| Formula | Space group | System | Functional | Volume [Å3/atom] |
|---|---|---|---|---|
| Sr8Hf7GeN16 | C2/m | no spin | r²SCANh | 14.1 |